Computed values

Sr<sub>2</sub>SnPbSi (space group Pm) by DFT-r2SCAN -> minimum optical phonon frequency ω<sub>min</sub> at the Γ point (imaginary modes negative) 52.66 cm^-1
Ba<sub>2</sub>CaCl<sub>6</sub> (space group P-62m), with the lattice vectors of Ba<sub>2</sub>SrCl<sub>6</sub> by r2SCAN+D3(BJ) -> minimum optical phonon frequency ω<sub>min</sub> at the Γ point (imaginary modes negative) 58.14 cm^-1, direction-averaged optical dielectric constant 3.135, long-wavelength index of refraction (isotropic average) 1.771, birefringence n<sub>∥</sub> − n<sub>⊥</sub> relative to the optic axis -0.025
NiCu<sub>2</sub>Si (space group I-4m2) by DFT-r2SCAN -> minimum optical phonon frequency ω<sub>min</sub> at the Γ point (imaginary modes negative) 146.9 cm^-1
MoCoAl<sub>2</sub> (space group P4/mmm) by HISS (remark: not the ground state; doubtful) -> minimum optical phonon frequency ω<sub>min</sub> at the Γ point (imaginary modes negative) 122.7 cm^-1
Sn<sub>2</sub>PbSi (space group C2) by PET-MAD-S 1.6 (machine-learned potential) -> minimum optical phonon frequency ω<sub>min</sub> at the Γ point (imaginary modes negative) 34.85 cm^-1
scheelite-type ScVO4 (space group I41/a), +0.75% biaxial strain in the (001) plane by r2SCAN+D3(BJ) -> minimum optical phonon frequency ω<sub>min</sub> at the Γ point (imaginary modes negative) 186.7 cm^-1, direction-averaged optical dielectric constant 5.552, long-wavelength index of refraction (isotropic average) 2.356, birefringence n<sub>∥</sub> − n<sub>⊥</sub> relative to the optic axis -0.161
Ir (space group R-3m) by DFT-HSE06 -> minimum optical phonon frequency ω<sub>min</sub> at the Γ point (imaginary modes negative) 104.3 cm^-1
MgAgInTe<sub>3</sub> (space group Cm) by HSE03 -> minimum optical phonon frequency ω<sub>min</sub> at the Γ point (imaginary modes negative) 33.26 cm^-1
Rh2PdAl (space group I4/mmm) by DFT-PBEsol -> minimum optical phonon frequency ω<sub>min</sub> at the Γ point (imaginary modes negative) 130.2 cm^-1, basal-plane resistivity due to electron-phonon scattering at 300 K 37.24 μΩ cm, 300 K lattice-scattering resistivity along c 53.05 μΩ cm, EPC constant λ 0.802, electron mean free path at 300 K 2.678 nm
hexagonal gadolinium oxide, -3.6% biaxial (10-10) strain at constant perpendicular cell length by DFT-HSE06 -> minimum optical phonon frequency ω<sub>min</sub> at the Γ point (imaginary modes negative) 115.7 cm^-1
thallium niobate (space group P4mm) by DFT-r2SCAN -> minimum optical phonon frequency ω<sub>min</sub> at the Γ point (imaginary modes negative) 71.82 cm^-1
In<sub>2</sub>AlPAs<sub>2</sub> (space group P3m1) by DFT-PBEsol -> minimum optical phonon frequency ω<sub>min</sub> at the Γ point (imaginary modes negative) 44.48 cm^-1, isotropic average of the lattice thermal conductivity tensor at 300 K 20.93 W/(m·K), basal-plane (⊥ c) lattice thermal conductivity at T = 300 K 22.85 W/(m·K), lattice thermal conductivity κ<sub>L</sub> along c at 300 K 17.08 W/(m·K), average κ<sub>L</sub> at 300 K (isotopically pure) 20.98 W/(m·K)
Ca<sub>3</sub>Al (space group Pm-3m) by DFT (LDA) -> minimum optical phonon frequency ω<sub>min</sub> at the Γ point (imaginary modes negative) 112.3 cm^-1
Ge<sub>3</sub>Si<sub>7</sub> (space group Imm2), +1% strain applied along the [010] axis by DFT-HSE06 -> minimum optical phonon frequency ω<sub>min</sub> at the Γ point (imaginary modes negative) 85.20 cm^-1
dicobalt nitride (space group Pnnm), +0.8% (001) biaxial strain by DFT-HSE06 -> minimum optical phonon frequency ω<sub>min</sub> at the Γ point (imaginary modes negative) 126.8 cm^-1
In2AlP2N (space group P3m1) by PET-MAD-S 1.6 (machine-learned potential) -> minimum optical phonon frequency ω<sub>min</sub> at the Γ point (imaginary modes negative) 46.90 cm^-1
BaCa<sub>3</sub>Te<sub>4</sub> (space group Cmmm) by DFT-PBEsol -> minimum optical phonon frequency ω<sub>min</sub> at the Γ point (imaginary modes negative) 48.46 cm^-1, direction-averaged optical dielectric constant 6.797, long-wavelength index of refraction (isotropic average) 2.607
Co<sub>4</sub>Rh (space group I4/m) by SevenNet-l3i5 (machine-learned potential) -> minimum optical phonon frequency ω<sub>min</sub> at the Γ point (imaginary modes negative) 146.7 cm^-1
BaSrZnAg (space group F-43m) by DFT-PBEsol -> minimum optical phonon frequency ω<sub>min</sub> at the Γ point (imaginary modes negative) 56.60 cm^-1, EPC constant λ 0.479, electron mean free path at 300 K 4.725 nm
SrGeP<sub>2</sub>O<sub>8</sub> (space group C2/m), +1% strain along [010], no Poisson relaxation by DFT-PBEsol -> minimum optical phonon frequency ω<sub>min</sub> at the Γ point (imaginary modes negative) 35.93 cm^-1, direction-averaged optical dielectric constant 3.016, long-wavelength index of refraction (isotropic average) 1.737
TiMoCN (space group P31m) by PET-OMAD-S (machine-learned potential) -> minimum optical phonon frequency ω<sub>min</sub> at the Γ point (imaginary modes negative) 200.3 cm^-1
La<sub>4</sub>S<sub>2</sub>TeSeH<sub>4</sub> (space group C2/m), -1.5% (010) biaxial strain by DFT-PBEsol -> minimum optical phonon frequency ω<sub>min</sub> at the Γ point (imaginary modes negative) 85.02 cm^-1, direction-averaged optical dielectric constant 8.721, long-wavelength index of refraction (isotropic average) 2.953
Li<sub>2</sub>YInSeS<sub>3</sub> (space group Pm) by PET-OMat-S+D3(BJ) (machine-learned potential) -> minimum optical phonon frequency ω<sub>min</sub> at the Γ point (imaginary modes negative) 62.96 cm^-1
tetragonal lead titanate by DFT-r2SCAN -> minimum optical phonon frequency ω<sub>min</sub> at the Γ point (imaginary modes negative) 98.85 cm^-1
ZrPt2Se3Te3 (space group P3m1) by rVV10 -> minimum optical phonon frequency ω<sub>min</sub> at the Γ point (imaginary modes negative) 25.22 cm^-1
MoB2 (space group P63/mmc) by DFT-PBEsol -> minimum optical phonon frequency ω<sub>min</sub> at the Γ point (imaginary modes negative) 119.8 cm^-1
Zr2Pt2GaSb (space group I-42d), at 2 GPa by DFT-PBEsol -> minimum optical phonon frequency ω<sub>min</sub> at the Γ point (imaginary modes negative) 99.24 cm^-1
HgGaAlS<sub>3</sub>Se (space group P1), -3% biaxial (010) strain at constant perpendicular cell length by DFT-PBEsol -> minimum optical phonon frequency ω<sub>min</sub> at the Γ point (imaginary modes negative) 54.17 cm^-1, direction-averaged optical dielectric constant 7.218, long-wavelength index of refraction (isotropic average) 2.687
VRu (space group Cmmm) by SevenNet-l3i5 (machine-learned potential) (remark: doubtful) -> minimum optical phonon frequency ω<sub>min</sub> at the Γ point (imaginary modes negative) -37.52 cm^-1
Ag<sub>2</sub>NiAl<sub>3</sub> (space group P4/mmm) by SevenNet-0 (machine-learned potential) (remark: doubtful: it relaxed to a cell whose proportions differ from the given one's by over 8%) -> minimum optical phonon frequency ω<sub>min</sub> at the Γ point (imaginary modes negative) 17.32 cm^-1
Al<sub>2</sub>InGa<sub>2</sub>As<sub>5</sub> (space group Cm) by DFT-HSE06 -> minimum optical phonon frequency ω<sub>min</sub> at the Γ point (imaginary modes negative) 58.12 cm^-1
W<sub>2</sub>TiMoSe<sub>8</sub> (space group Pmm2), [010], [100] shear strain component = +1.5% by rVV10 -> minimum optical phonon frequency ω<sub>min</sub> at the Γ point (imaginary modes negative) 20.05 cm^-1